First-principles data

Cl on an inner site of S in free-standing monolayer TiS3 / HSE06 / most stable charge with Fermi level in mid gap 1 e / highest stable charge 1 e / lowest stable charge 0.00 e
monoclinic HfO2, complex of W on the Hf site and a vacancy on the Hf sublattice, charge -3, spin 1/2, about C1 symmetry, nucleus: Hf with 7 O at 2.04 to 2.23 Å, 3.44 Å from the atom with the most spin / DD-PBE0 on HSE06 geometries / net spin on the atom (in its Voronoi cell) 0.005 electrons
amorphous phase of In-Ga-Zn-O with 2:3:1 cation stoichiometry, O atom (bonded to 2 In and 1 Ga; 3.28 Å from the defect) at interstitial H (charge -1; as a hydroxyl; nearest metals Ga at 2.3 Å, Ga at 2.3 Å, Ga at 2.7 Å, In at 2.8 Å and In at 2.9 Å) / LAK on r2SCAN geometries (remark: such values missed their lab check; a learned potential made the glass; metals trap two of the electrons, and in HSE06 such forms are almost never as stable as charge +1) / quadrupole coupling C_Q of ¹⁷O 5.03 MHz
Rh atom inserted into amorphous SrTiO3, q = +1 e, averaged over the simulation cells / PBEsol on r2SCAN geometries (remark: not checked against measurements; a learned potential made the glass) / barrier to migrate 10 Å from its lowest site 2.66 eV
amorphous phase of In-Ga-Zn-O with 3:2:1 cation stoichiometry, O atom (neighbours Ga at 2.02 Å (which has 4 O), In at 2.17 Å (6 O), In at 2.23 Å (6 O), In at 2.23 Å (5 O); 2.44 Å from the defect) at an O vacancy holding one H (charge +1; as H on metal; the missing O was bonded to 2 In and 1 Ga; nearest metals Ga at 1.8 Å, In at 2.2 Å, In at 2.3 Å, In at 3.6 Å and Ga at 3.7 Å) / r2SCAN ΔSCF (remark: not checked against measurements; a learned potential made the glass; without the cell's charged background, about 0.2 eV higher per unit of positive charge) / core-level O 1s binding-energy shift (relative to its element's mean in the defect-free film) -0.39 eV
TaSi2 in #180, O interstitial, P_H2O = P_H2 = 1 bar, solid solution only, compounds not considered / PBEsol on rescaled r2SCAN geometries (remark: not checked against measurements) / log10 of the solubility in O atoms per host atom (100 °C) -34.2 / log10 of the solubility in O atoms per host atom (400 °C) -19.8 / log10 of the solubility in O atoms per host atom (800 °C) -13.0
InGaZnO4 in P2/m, W on In's site next to a vacancy of Ga, Ga and Zn ordered in rows, charge -1, spin 1/2, on the In site with 6 O at a mean 2.19 Å, about C1 symmetry, nucleus: W with 6 O at 1.80 to 2.10 Å, part of the defect and with the most spin / PBEsol on HSE06 geometries (remark: sensitive to the k-mesh) / net spin on the atom (in its Voronoi cell) 0.664 electrons
hexacoordinate site on the (100) face of ScF3, reaction Sc* + 3 F* + Ga(NMe2)3(g) → Sc vacancy + ScF2(NMe2)(g) + GaF(NMe2)2(g) at a top Sc atom (originally bonded to 6 F), lateral cell area of 1.62 nm² / ωB97M-V//r2SCAN+rVV10 (remark: r2SCAN+rVV10 missed its lab check on which materials etch; includes a rearrangement of the surface; the vacancy's form may be peculiar to r2SCAN+rVV10) / overall reaction energy per atom removed 5.14 eV
Cu4La5As4O4Cl2 in #139, geometry optimized at the r²SCAN level / LAK + Boltzmann transport with a constant mean free path (remark: not checked against measurements) / transverse orbital magnetoresistance Δρ/ρ (averaged over three axes, with field times mean free path at 100 T nm) 6.0 % / transverse orbital magnetoresistance Δρ/ρ (averaged over three axes, with field times mean free path at 1000 T nm) 180 % / longitudinal orbital magnetoresistance Δρ/ρ (averaged over three axes, with field times mean free path at 100 T nm) 4.8 % / longitudinal orbital magnetoresistance Δρ/ρ (averaged over three axes, with field times mean free path at 1000 T nm) 28 %
amorphous HfO2/monolayer MoS2 stack, O atom (bonded to 2 Hf at 1.91 to 1.97 Å with an angle of 122°; 2.3 Å from the defect's centre; 1.2 Å into the amorphous HfO2 from the interface) at an O vacancy (charge +2; 3.1 Å into the amorphous HfO2 from the interface) in a stack / HSE06 ΔSCF on HSE06+D3(BJ) geometries (remark: atoms' shifts narrowly missed their lab check; one small model of the interface) / core-level O 1s binding-energy shift (relative to the same atom without the defect) 1.04 eV
MgO, complex of N on the O site and a vacancy on the O sublattice, charge +2, spin 1/2, about C2 symmetry, nucleus: N with 6 Mg at 2.07 to 2.22 Å, part of the defect and with the most spin / HSE06 / isotropic ¹⁴N hyperfine coupling a 12.4 MHz / axial ¹⁴N hyperfine coupling b (A∥ = a + 2b) 35.8 MHz / quadrupole coupling eQVzz/h of ¹⁴N 6.45 MHz / field-gradient asymmetry η 0.23 / net spin on the atom (in its Voronoi cell) 0.798 electrons / net s spin on the atom (in its PAW sphere) 0.015 electrons
OsSi in #221, free-standing (110) nanofilm (thickness 0.83 nm), thickness of 4 atomic planes / PBEsol on rescaled r2SCAN geometries / density of states at the Fermi level 0.408 states/(eV atom)
displacement of 3 H2O from [Ba(H2O)9]²⁺(aq) by C4H4O6²⁻(aq) to form [Ba(C4H4O6)(H2O)6](aq), ligand, in any protonation state: L-tartrate / PBE0-D3(BJ)/SMD//B3LYP-D4 with no outer waters (remark: the same calculation in ωB97M-V/SMD missed its lab check; the method's mean absolute error on like measurements is 10.0 log units) / log10 of the binding constant at 25 °C 4.9
aqueous cleavage of the Ti-N bond of Ti(OOH)(OH)2-NHTi(OH)3 (a cluster model of titanium nitride in peroxide) by OH⁻, 3 additional explicit water molecules, 1 M etchant, hydrolysis / LC-ωPBE-D3(BJ)/SMD//B3LYP-D4 (remark: this method missed its lab check; the change with temperature is unreliable; the metal has fewer neighbors than in many solids, so may react far more easily than its film; the metal may hold too few waters; ωB97M-V's barriers on metals are below measured ones; forms with a further bridge, which can be much lower, were left out) / log10 of the Eyring rate per bond in s⁻¹ (80 °C, 1 mol/L of etchant) 9.2
diamond-cubic Ge in Fd-3m, C on Ge's site next to S on Ge's site, at the measured lattice, charge +1, spin 1/2, about C3v symmetry, nucleus: Ge with 4 Ge at 2.45 Å, 5.76 Å from the atom with the most spin, mean of 3 alike / HSE06 (remark: the isotropic part lacks core polarization) / isotropic ⁷³Ge hyperfine coupling a -3.59 MHz / axial ⁷³Ge hyperfine coupling b (A∥ = a + 2b) -0.90 MHz
MoC in #187, chromium impurity atoms dissolved, element-rich limits at μi = μi(pure element) or where a vacancy formation energy reaches zero, other compounds neglected / r2SCAN (remark: this method missed its lab check) / equilibrium activation energy of diffusion by Mo vacancies, from its most stable site (Mo-rich) 8.87 eV / equilibrium activation energy of diffusion by Mo vacancies, from its most stable site (C-rich) 8.45 eV
α-quartz GeO2 in #152, complex of Al on the Ge site and P on the Ge site, in the q = 0 charge state / r2SCAN (remark: such values missed their lab check) / initial-state O 1s binding-energy shift from the perfect crystal (one atom 0.6 Å from the defect's centre) -0.04 eV / initial-state O 1s binding-energy shift from the perfect crystal (one atom 2.1 Å from the defect's centre) 0.83 eV / initial-state O 1s binding-energy shift from the perfect crystal (one atom 2.3 Å from the defect's centre) -1.28 eV / initial-state O 1s binding-energy shift from the perfect crystal (one atom 2.6 Å from the defect's centre) 0.90 eV / initial-state O 1s binding-energy shift from the perfect crystal (one atom 2.7 Å from the defect's centre) -1.26 eV / initial-state O 1s binding-energy shift from the perfect crystal (one atom 2.8 Å from the defect's centre) 0.90 eV
4H-SiC in P63mc, As on Si's site next to interstitial N, in its lowest form at each charge / HSE06 (remark: the pair may not be bound; not checked against measurements) / transition level above valence band (+2/+1) 0.18 eV / pressure coefficient of the transition level's height above the valence band (+2/+1) 3 meV/GPa / pressure coefficient of the transition level's depth below the conduction band (+2/+1) 0 meV/GPa
gaseous SiCl(SH), name: chloro(sulfanyl)silicon / binary-encounter-Bethe (BEB) theory on G0W0 levels//ωB97X-D3(BJ) (remark: this method missed its lab check) / peak total electron-impact ionization cross section 11.3 Å²
La,Ta co-doped antipolar orthorhombic Pbca ZrO2 with 6.25% La and 6.25% Ta on the cation sites, epitaxial constraint: polar phase (001), biaxial strain 0%, orientation of lowest energy for this phase, 1 SQS, Zr28La2Ta2O64 / HSE06 on r2SCAN+rVV10 geometries (remark: not checked against measurements) / highest filled level relative to the polar Pca21 film's (aligned at the anions) -0.06 eV / lowest empty level relative to the polar Pca21 film's (aligned at the anions) -0.15 eV
one additional Ge atom in an sp²-bonded amorphous BN network, q = 0 e, averaged over the simulation cells / HSE06 on r2SCAN geometries (remark: not checked against measurements; the glass is a bond-switching model; the guest binds to a flaw of the glass in some cells; a lower path may be missing; the glass settles at the lowest site, which raises the barrier; may be too low, as a lower state was found) / barrier to migrate 10 Å from its lowest site 3.88 eV
beta-Ga2O3 in #12, complex of S on the O site and a vacancy on the O sublattice, charge +1, spin 1/2, on the O site with 3 Ga at a mean 1.91 Å and the O site with 3 Ga at a mean 1.91 Å, about C1 symmetry, nucleus: O with 3 Ga at 1.84 to 1.95 Å, 1.85 Å from the atom with the most spin / r2SCAN on HSE06 geometries (remark: this charge is never the stable one) / quadrupole coupling eQVzz/h of ¹⁷O 6.47 MHz / net spin on the atom (in its Voronoi cell) 0.043 electrons
Ba-doped, O-deficient tetragonal Hf0.75Zr0.25O2 (P42/nmc) with Ba on 6.25% of cation sites and compensating vacancies on 3.12% of O sites, σ = 0, single SQS configuration, Hf23Zr7Ba2O62 / PBEsol (remark: the same calculation in r2SCAN+rVV10 missed its lab check; the tetragonal cell is distorted, and is tetragonal only on average) / energy relative to the polar Pca21 phase -1.9 meV per formula unit
rutile TiO2, Co on the Ti site, net charge +1, spin quantum number 1, approx. C1 local symmetry / HSE06 (remark: this charge is never the stable one) / net spin on all the Co atoms 0.30 electrons / net spin on all the O atoms 1.77 electrons / net spin on all the Ti atoms -0.07 electrons
F-decorated O vacancy near the interface of amorphous La2O3 on amorphous SiO2, 3.1 Å deep in a-La2O3, measured from interface 1 / HSE06 (remark: one site in one model; a lower electronic state wasn't relaxed; not checked against measurements) / binding energy (positive if bound) relative to a free F atom (charge -1 before and after) 6.95 eV / binding energy (positive if bound) relative to a free F atom (Fermi level at the CBM of amorphous La2O3) 6.95 eV
an α-In2Se3-type monolayer of Al2Se2Te (Se-Al-Se-Al-Te from the bottom), the polar form is the one with its fourfold metal below, uniform polarization reversal at fixed lattice / r2SCAN+rVV10 (remark: not checked against measurements) / switching barrier (from the polar form) 247.48 meV per 5-atom cell / switching barrier (back from the reversed form) 163.06 meV per 5-atom cell
β-Si3N4 in #176, complex of C on the Si site and Ti on the Si site, charge +1, spin 1/2, about C1 symmetry, nucleus: N with 3 Si at 1.73 Å, 2.8 Å from the atom with the most spin / PBEsol on HSE06 geometries / isotropic ¹⁴N hyperfine coupling a 0.85 MHz / axial ¹⁴N hyperfine coupling b (A∥ = a + 2b) 1.40 MHz / quadrupole coupling eQVzz/h of ¹⁴N -2.11 MHz / net spin on the atom (in its Voronoi cell) 0.023 electrons
bare C54-TiSi2(001), Cl atom (bonded to Ta) of intact adsorbed TaCl5, coverage 0.64 per nm² / r2SCAN ΔSCF on r2SCAN+rVV10 geometries (remark: not checked against measurements; the thin slab distorts; the surface is metastable, as it has a lower form; at best metastable, as a reacted form is lower) / initial-state part of the Cl 2p3/2 shift (relative to Cl bonded to Ta in gaseous TaCl5, a mean over 5 such atoms, after adding the adsorbate-free surface's work function) -3.07 eV
gaseous RhH(NH2)2(CO)3 / ωB97X-D3(BJ) / dipole moment 2.59 D
intermediate in the aqueous cleavage of the Si-Ge bond of Si(OH)-Ge at a corner of a ten-atom cage cut from silicon and capped with H, as on a (111) face, with Si elsewhere (a cluster model of SiGe) by OH⁻, 3 further explicit waters, etchant at 1 mol/L, direct path with no adduct; at this point: with the bond broken and a new group on the center / B3LYP-D4/C-PCM / Si-Ge distance (bond to the leaving group) 3.448 Å
clean Al(111) single-crystal surface, ordered monolayer of the carboxylic acid C19H38O2 (R-COOH → RCOO* + ½ H2, R = octadecyl), 4.15 molecules per square nanometre, with 2 in the computational cell / BEEF-vdW on rev-vdW-DF2 geometries (remark: this kind of calculation missed its lab check; such changes were mostly too negative; a thicker slab binds a little more weakly) / change in work function on coating -1.50 eV
polar orthorhombic (Pca21) ZrO2 with Nd on 6.25% of the cation sites and compensating vacancies on 1.56% of the O sites, epitaxial constraint: polar phase (001), biaxial strain +2%, orientation of lowest energy for this phase, 1 SQS, Zr30Nd2O63 / PBEsol (remark: not checked against measurements) / shortest edge of the pseudocubic cell 5.015 Å / middle edge of the pseudocubic cell 5.175 Å / longest edge of the pseudocubic cell 5.385 Å